Q: What does r²SCAN+D3(BJ)-ATM give for Sc3In5BAl3N12 (space group P31m)?
A: The electron band mass is 0.21 m₀.

Q: What does PET-MAD-S 1.6 (machine-learned potential) give for a neutral P vacancy in WP (space group I41md) (36-atom cell, W-rich)?
A: The formation energy E_f is 1.45 eV.

Task: estimate the PBE result for Hf_Ti in orthorhombic TiNiSi2 (space group Pmn2_1, #31) (12.5% Hf doping).
Answer: a-axis length 3.814 Å, cell parameter along the b axis 5.554 Å, lattice parameter c 5.012 Å, average distance from the dopant site to its 11 nearest neighbors 2.794 Å and change in average atomic volume 1.252 %

Task: estimate the r2SCAN result for the (11-20) surface of In2Ga2AlAs5 (space group R3m) (8.4 Å film) (remark: doubtful: it includes the strain energy of another functional's geometry).
Answer: surface energy per unit area 0.61 J m⁻²

Task: estimate the PBE0@PBE result for the (001) surface plane of Ruddlesden-Popper Ba2PbO4 (13.3 Å thick film).
Answer: ionization potential (IP) 5.51 eV

Q: What does PBEsol give for the (10-11) surface plane of rhombohedral NiFe (space group R-3m, #166) (6.4 Å thick film)?
A: The magnetization M is 1.69 μB/atom.

Q: What does PBE+D3(BJ) give for a two-dimensional (2D) nanosheet of tetragonal CoSe (space group P4/nmm, #129) (thickness of 2 layers)?
A: The electron work function is 4.24 eV.

Q: What does PBE give for F substituting for O (3-fold site) in SnSiO4 (space group Cmmm) (1 in 16)?
A: The a-axis length is 6.517 Å, the cell parameter along the b axis is 6.550 Å, the lattice parameter c is 2.967 Å, the average distance from the dopant atom to the nearest neighboring atom is 1.767 Å and the change in average atomic volume is 3.278 %.

Task: estimate the LDA result for In3GaSe4 (space group P3m1).
Answer: theoretical max. energy gap near EF 0.245 eV and theoretical highest occupied to lowest unoccupied eigenvalue gap 0.245 eV

Task: estimate the LDA result for the (11-20) surface plane of trigonal MgAl2 (space group P-3m1, #164) (4.4 Å thick film).
Answer: average nearest-neighbor distance 2.813 Å, distance between the top and bottom atomic planes of the slab 3.200 Å and minimum interatomic distance 2.703 Å

Q: What does PET-MAD-S 1.6+D3(BJ) (machine-learned potential) give for the (110) surface plane of chalcopyrite AgGaS2 (space group I-42d, #122) (6.1 Å thick film)?
A: The surface energy per unit area is 0.63 J m⁻².

Q: What does PBE+D3(BJ) give for the (11-20) surface plane of CuPt-ordered GaAlAs2 (space group R3m, #160) (6.1 Å thick film) (remark: doubtful: it includes the strain energy of another functional's geometry)?
A: The surface energy per unit area is 0.91 J m⁻².

Task: estimate the PBE result for the (100) surface of HfPtSi2 (space group Pmn21) (8.2 Å film).
Answer: electron work function 4.24 eV

Task: estimate the PBE result for tetragonal Pt3Te2 (space group I4/mmm, #139) (remark: doubtful: it includes the strain energy of another functional's geometry).
Answer: heat of formation -0.08 eV atom⁻¹

Q: What does PBE+D3(BJ) give for a two-dimensional (2D) nanosheet of monoclinic HfZrSe6 (space group Pm, #6) (layer number N = 1)?
A: The heat of formation is -1.00 eV atom⁻¹.

Q: What does HSEsol give for Zn_Ga in a sheet of GaAlTe2 (-0.8% in-plane biaxial strain, 1 in 9 substituted) (remark: doubtful)?
A: The total magnetic moment per cell is 1 Bohr magnetons.

Q: What does PBEsol give for a (101)-oriented film of Th2Al (around 9 Å in thickness)?
A: The a-axis length is 6.072 Å, the cell parameter along the b axis is 6.072 Å, the average nearest-neighbor distance is 3.029 Å and the distance between the outermost atomic planes is 7.226 Å.

Task: estimate the WC result for the (100) surface plane of tetragonal GeAs (space group I4mm, #107) (13.1 Å thick film) (remark: doubtful: it includes the strain energy of another functional's geometry).
Answer: surface energy per unit area 0.74 J m⁻²

Q: What does PET-OMat-S (machine-learned potential) give for Na_Ta⁰ in trigonal NaLiTa2O4 (space group P-3m1, #164) (-0.8% biaxial (0001) strain, 32-atom supercell, elemental reference states)?
A: The formation energy E_f is 1.71 eV.

Task: estimate the PBE0@PBE result for the (11-20) surface plane of wurtzite AlP (15.5 Å thick film).
Answer: theoretical lowest direct bandgap 3.291 eV
Experimentally, bulk AlP (F-43m) has a smallest direct gap of 3.6 eV (298 K).

Task: estimate the PBEsol result for Li_Ag in tetragonal Pt2ZnAg (space group P4/mmm, #123) (1 out of 8).
Answer: a-axis length 3.944 Å, lattice parameter c 3.800 Å, average distance from the dopant site to its 12 nearest neighbors 2.712 Å and change in average atomic volume -1.041 %

Q: What does PW91 give for a two-dimensional (2D) nanosheet of Mg3Br4Cl2 (remark: doubtful: the cell and its end members may not have kept one structure)?
A: The enthalpy of mixing from the two-dimensional end members MgCl2 and MgBr2 of the same structure type is 2.336 meV/atom.

Task: estimate the PBE result for the (11-20) surface plane of hexagonal Li2Pt (space group P6/mmm, #191) (12.5 Å thick film).
Answer: electron work function 3.51 eV

Task: estimate the PBE+D4 result for the (11-20) surface plane of trigonal InGaN2 (space group P3m1, #156) (6.7 Å thick film).
Answer: CBM depth below vacuum 4.51 eV